First-principles data

| Compound | Case | Method | Remark | Result |
|---|---|---|---|---|
| oxygen vacancy near the a-Al2O3/a-SiO2 interface | 4-coordinated site (all Al) in amorphous Al2O3, 5.2 Å away from interface 1 | HISS | one site in one model; a metastable level in HSE06; includes a wider rearrangement of the stack; not converged with the cell's size; the same calculation in HSE06 missed its lab check | E(+1/0) − EV, with EV of amorphous Al2O3 4.46 eV |
| H interstitial near the amorphous Al2O3/amorphous InGaZn4O7 interface | on the a-Al2O3 side, 1.5 Å from interface 2, bonds: 1 O at charge +1, 2 Al at charge -1 | HSE06 hybrid DFT | one site in one model; one charge is only metastable; its depth differs with its charge; this method missed its lab check | E(+1/-1) − EV, with EV of amorphous Al2O3 3.44 eV; E_CBM(a-Al2O3) − ε(+1/-1) 1.99 eV |
| a Si dangling bond (backed by three C) near the interface of Al2O3 on 4H-SiC(0001) | 0.9 Å into the 4H-SiC from interface 1, the Si face, (0001), of 4H-SiC against Al2O3 | HSE06 hybrid DFT | one site in one model; this method failed its lab check | E(0/-1) − EV, with EV of amorphous Al2O3 4.12 eV; E_CBM(a-Al2O3) − ε(0/-1) 1.32 eV |
| As on Ga's site near the interface of Al2O3 on As-terminated In0.5Ga0.5As(001) | 8.4 Å into the In0.5Ga0.5As from interface 2, the lower As-terminated (001) face of In0.5Ga0.5As against Al2O3, at a site bonded to 4 As | HSE06 hybrid DFT | one site in one model; this method missed its lab check | E(+1/0) − EV, with EV of amorphous Al2O3 4.04 eV; E_CBM(a-Al2O3) − ε(+1/0) 1.40 eV |
| oxygen vacancy near the a-Al2O3/a-In3GaZn2O8 interface | interface 1, depth 1.1 Å into a-In3GaZn2O8, CN(Ga) = 1, CN(In) = 1, CN(Zn) = 1 | HSE06 hybrid DFT | one site in one model; one charge is only metastable; the glass itself may hold the carrier; includes a wider rearrangement of the stack; not converged with the cell's size; a lower structure may be missing; this method missed its lab check | E(+2/0) − EV, with EV of amorphous Al2O3 2.83 eV; E_CBM(a-Al2O3) − ε(+2/0) 2.60 eV |